[a mean-field microkinetic model on r2SCAN+rVV10//rev-vdW-DF2 (worse than guessing on published processes)] thermal ALD of Ir on Ir(111) from Ir(CH2CHCH2)(CO)3, then O2, then CH3OH, doses: 10 Pa for 2 s then 100 Pa for 10 s then 100 Pa for 10 s, with 5 s purges (remark: this model missed its lab check; the model has no sink for the precursor's carbon, so any that stays limits growth; self-limited growth; growth that counts as self-limited may still rise with the dose): net GPC (Ir, 300 °C) = 9.4 atoms/nm²
[optB88-vdW//rev-vdW-DF2] AlCpCl2 adsorbed on Al/Cu-terminated θ-CuAl2(101) (remark: the same calculation in rev-vdW-DF2 missed its lab check): chemisorption or physisorption energy (negative if bound) = -1.74 eV, formation energy w.r.t. Al(s) + CH4(g) + HCl(g) + H2(g) = 1.68 eV
[r2SCAN ΔSCF on r2SCAN+rVV10 geometries] clean W(110) surface, Ru atom (bonded to 6 C, and to 4 W of the surface) of intact adsorbed Ru(EtCp)2, surface coverage 0.88 nm⁻² (remark: not checked against measurements; partly dissociated, with a bond stretched by over 18%; less sure for a transition metal in a compound): core-level Ru 3d5/2 binding-energy shift (relative to Ru bonded to 10 C in gaseous Ru(EtCp)2, after adding the adsorbate-free surface's work function) = -0.57 eV, initial-state part of the Ru 3d5/2 shift (relative to Ru bonded to 10 C in gaseous Ru(EtCp)2, after adding the adsorbate-free surface's work function) = 2.21 eV, final-state (screening) part of the Ru 3d5/2 shift (relative to Ru bonded to 10 C in gaseous Ru(EtCp)2, after adding the adsorbate-free surface's work function) = -2.78 eV
[HSE06 on r2SCAN geometries] amorphous In-Ga oxide (In:Ga = 1:2), Ga atom (neighbours O at 1.83, 1.89, 1.94 and 1.99 Å; nearest metal Ga at 2.91 Å; 1.65 Å from the defect) at an O vacancy (charge +1; the missing O was bonded to 3 Ga; nearest metals Ga at 1.6 Å, Ga at 1.8 Å, Ga at 2.1 Å, In at 3.1 Å and Ga at 3.6 Å) (remark: not checked against measurements; a learned potential made the glass; it may ionize in a larger cell; this method's Ga and In couplings were 30 to 70% too small in two measured radicals; the isotropic part lacks core polarization; this form is never the stable one in HSE06): isotropic hyperfine coupling a_iso of gallium-69 = 773 MHz, principal hyperfine parameter Aii(⁶⁹Ga), smallest by absolute value = 733 MHz, ⁶⁹Ga hyperfine coupling Ayy (intermediate-magnitude principal value) = 739 MHz, largest-magnitude principal value of the ⁶⁹Ga hyperfine tensor = 847 MHz
[rev-vdW-DF2] bare (10-10) surface of AlN, ordered monolayer of the amine C6H7N (R-NH2 → RNH2*, R = phenyl), 2.59 molecules/nm², 2 per cell (remark: this kind of calculation missed its lab check; such changes were mostly too negative; protons moved, so the layer isn't quite the equation's product): work function change upon coating (vacuum level shift, no band bending) = -0.84 eV
[rev-vdW-DF2] dissociation of adsorbed SiBr2I2 into SiBr2I* and I* on Si-terminated Mo5Si3(110) (remark: not checked against measurements): reaction energy with each species adsorbed separately = -0.47 eV
[HSE06 on r2SCAN geometries] a-Ga2O3, O atom (bonded to 3 Ga; 2.75 Å from the defect) at an O vacancy holding two H (charge +2; as one H on metal and a hydroxyl; the missing O was bonded to 3 Ga; nearest metals Ga at 1.7 Å, Ga at 2.1 Å, Ga at 2.9 Å, Ga at 3.3 Å and Ga at 3.4 Å) (remark: such values missed their lab check; a learned potential made the glass): NQCC C_Q for ¹⁷O = 6.42 MHz
[HSE06] O_i near the SiO2/Si0.75Ge0.25(001) interface, Si0.75Ge0.25 strained to Si, on the a-SiO2 side, 2.4 Å from interface 1, bonds to Si: 2 at charge 0, 2 at charge -2 (remark: one site in one model; its depth differs with its charge): total spin moment in charge state -2 = 0.00 Bohr magnetons, O–Si bond length, the shortest bond of the O atom, in charge state -2 = 1.662 Å, IAO atomic charge of O for the defect in charge state -2 = -0.97 e